Computed values

compound, symmetry, case, functional, remark, result
12-formula-unit anatase TiO2 cell containing 2 Bi_Ti and 1 oxygen vacancy (V_O), -, "most favorable arrangement found, no external stress", DFT-LDA, the same calculation in r2SCAN+rVV10 missed its lab check; the rutile cell is partly reconstructed; the rutile cell can't hold a distortion that may lower it; the anatase cell is partly reconstructed; these methods wrongly put other TiO2 phases below rutile, total energy with respect to the rutile phase -70.7 meV per formula unit
PF3 on the (111) surface of rhodium precovered with 5.1 phosphorus atoms per nm², -, supercell area of 1.57 nm², RPBE//rev-vdW-DF2, the same calculation in rev-vdW-DF2 missed its lab check on clean surfaces; the surface itself rearranges, adsorbate binding energy (negative = attractive) -0.64 eV
Si0.5Ge0.5(100)-(2×1) slab with every dimer atom bonded to a single H, -, "etch step (*Ge)(*GeH)(*Si)SiH + H2O(g) → (*Ge)(*Si)SiH(OH) + *GeH2 (H2O breaking the Si-Ge dimer bond), initial bond lengths at one Si site: Si–H 1.49 Å, Si–Si 2.36 Å, Si–Ge 2.40 and 2.45 Å, cell area 1.22 nm²", rev-vdW-DF2//r2SCAN+rVV10, not checked against measurements; one random arrangement of the alloy, "reactant adsorption energy before reaction (negative means binding) -0.14 eV; reaction energy referenced to the separated reactants -0.63 eV; E_rxn at the lowest-energy site found, separated reactants → product -0.70 eV"
gas-phase electron-impact dissociative ionization Ir(OH)2 + e⁻ → OH⁺ + Ir(OH) + 2e⁻, -, -, CCSD(T)//ωB97X-D3(BJ), not checked against measurements; a ground state's spin is unsure, thermochemical reaction threshold ΔE(0 K) 16.94 eV
cubic CdSe, F-43m, "embedded four-layer slab with hexagonal stacking on (111), both interfaces combined", PBEsol on r2SCAN geometries, not checked against measurements, fault energy per unit area 6.6 mJ/m²
amorphous indium-zinc oxide (1:1 In:Zn), -, "In atom (bonded to 5 O; to 6 O without the defect; 2.06 Å from the defect) at an O vacancy (charge 0; the missing O was bonded to 2 In and 1 Zn; nearest metals Zn at 1.7 Å, In at 1.7 Å, In at 2.1 Å, In at 3.2 Å and In at 3.4 Å)", DFT (r2SCAN), "such values missed their lab check, which had only other elements; a learned potential made the glass", ¹¹⁵In nuclear quadrupole coupling constant (C_Q) -254 MHz; EFG tensor asymmetry 0.63
α-quartz SiO2, -, "Au interstitial (Au(i)), spin magnetic moments of 1 and 0 μB in charge states 0 and -1, respectively, metastable in charge state -1", DFT (r2SCAN), "one charge is never the lowest (negative U); such barriers missed their lab check, and real ones can be far lower", "classical electron-capture energy barrier from the crossing of the configuration-coordinate curves, initial charge 0 0.38 eV; Marcus-theory energy barrier to electron capture, initial charge 0 0.43 eV; classical hole trapping barrier from configuration-coordinate potential energy curves, defect charge -1 before capture 2.44 eV; Marcus hole-capture barrier, q = -1 1.55 eV"
reaction TiF(NH3)(g) + e⁻ → TiF⁺(g) + NH3(g) + 2e⁻, -, -, B2GP-PLYP-D3(BJ)//ωB97X-D3(BJ), not checked against measurements; a ground state's spin is unsure, thermochemical reaction threshold ΔE(0 K) 7.83 eV